Simulation summary

| compound | symmetry | method | result |
|---|---|---|---|
| BeAlGaTe3Se | P1 | PET-OMAD-S (machine-learned potential) | shear modulus (Hill average) 25.09 GPa; Young's modulus (Hill average) 61.79 GPa; highest zone-centre vibration of the computed cell 472.7 cm⁻¹; energy of mixing from BeAl2Te3Se and BeGa2Te3Se in the P1 structure 0.635 meV/atom; Poisson's ratio (Hill average) 0.232; longitudinal speed of sound in a polycrystal 3.755 km/s |
| SnGeTiO6 | P312 | MACE-MPA-0+D3(BJ) (machine-learned potential) | shear modulus (Hill average) 102.5 GPa; Young's modulus (Hill average) 261.4 GPa; elastic constant C11 350.9 GPa; elastic constant C12 139.2 GPa; elastic constant C13 131.5 GPa; elastic constant C33 258.5 GPa |
| monoclinic Al2MgSe2S2 | P2, No. 3 | PET-MAD-S 1.6+D3(BJ) (machine-learned potential) | shear modulus (Hill average) 25.47 GPa; Young's modulus (Hill average) 65.34 GPa; highest zone-centre vibration of the computed cell 469.0 cm⁻¹; energy of mixing from MgAl2Se4 and MgAl2S4 in the P-42m structure 3.149 meV/atom; Poisson's ratio (Hill average) 0.283; longitudinal speed of sound in a polycrystal 5.218 km/s |
| Ta5Cu | C2/m | PET-OMat-S (machine-learned potential) | shear modulus (Hill average) 53.07 GPa; Young's modulus (Hill average) 145.3 GPa; Poisson's ratio (Hill average) 0.369; longitudinal speed of sound in a polycrystal 4.072 km/s; transverse speed of sound in a polycrystal 1.855 km/s; elastic Debye temperature 240.4 K |
| trigonal WVAl | P3m1, No. 156 | MACE-MPA-0 (machine-learned potential) | shear modulus (Hill average) 77.41 GPa; Young's modulus (Hill average) 207.7 GPa; elastic constant C11 347.5 GPa; elastic constant C12 159.6 GPa; elastic constant C13 141.9 GPa; elastic constant C33 379.5 GPa |
| monoclinic ordered MgAl1.5Ga0.5O4 | Cm, No. 8 | MACE-MPA-0+D3(BJ) (machine-learned potential) | shear modulus (Hill average) 115.9 GPa; Young's modulus (Hill average) 293.5 GPa; highest zone-centre vibration of the computed cell 772.4 cm⁻¹; energy of mixing from MgAl2O4 and MgGa2O4 in the Cmcm structure 3.714 meV/atom; Poisson's ratio (Hill average) 0.266; longitudinal speed of sound in a polycrystal 9.093 km/s |
| tetragonal Au8CrZr | P4/m, No. 83 | PET-OMat-S (machine-learned potential) | shear modulus (Hill average) 36.21 GPa; Young's modulus (Hill average) 98.40 GPa; elastic constant C11 145.4 GPa; elastic constant C12 90.32 GPa; elastic constant C13 104.9 GPa; elastic constant C33 160.7 GPa |
| LiRhIn2 | Fm-3m | PET-OMAD-S (machine-learned potential) | shear modulus (Hill average) 37.94 GPa; Young's modulus (Hill average) 100.8 GPa; elastic constant C11 118.5 GPa; elastic constant C12 87.44 GPa; elastic constant C44 67.98 GPa; Poisson's ratio (Hill average) 0.328 |
| YHfSbO6 | P312 | PBEsol | shear modulus (Hill average) 70.61 GPa; Young's modulus (Hill average) 183.2 GPa; elastic constant C11 287.6 GPa; elastic constant C12 135.8 GPa; elastic constant C13 103.5 GPa |
| tetragonal Zn2MgMo | P4/mmm, No. 123 | PET-OMat-S (machine-learned potential) | shear modulus (Hill average) 26.96 GPa; Young's modulus (Hill average) 73.27 GPa; elastic constant C11 183.3 GPa; elastic constant C12 31.93 GPa; elastic constant C13 58.16 GPa; elastic constant C33 121.6 GPa |
| Cd2Be3STe4 | R3m | PET-MAD-S 1.6+D3(BJ) (machine-learned potential) | shear modulus (Hill average) 25.68 GPa; Young's modulus (Hill average) 66.28 GPa; elastic constant C11 87.63 GPa; elastic constant C12 31.05 GPa; elastic constant C13 31.28 GPa; elastic constant C33 115.2 GPa |
| orthorhombic Ag3Ba2P | Pmm2, No. 25 | PET-OMat-S (machine-learned potential) | shear modulus (Hill average) 15.59 GPa; Young's modulus (Hill average) 41.34 GPa; Poisson's ratio (Hill average) 0.326; longitudinal speed of sound in a polycrystal 3.168 km/s; transverse speed of sound in a polycrystal 1.609 km/s; elastic Debye temperature 174.9 K |